Simulation summary

CoSi2 (No. 225), brittle cleavage along a (111) sheet of Ni solutes occupying Co lattice sites, fluorite prototype, 2.05 Ni/nm² or 1 per 4 primitive cells in the plane, uncharged cell, cleavage between planes with d = 1.53 Å, Si outermost on both fracture surfaces | r2SCAN+rVV10 on r2SCAN geometries (remark: not checked against measurements) | change in the work of rigid separation from the pure host value, per nickel atom -0.22 eV | maximum traction under rigid separation (estimated at the r2SCAN peak-traction opening) 31.3 GPa | estimated change in peak cohesive stress (σ_max − σ_max,pure)/σ_max,pure at the r2SCAN peak-traction opening -1.6 %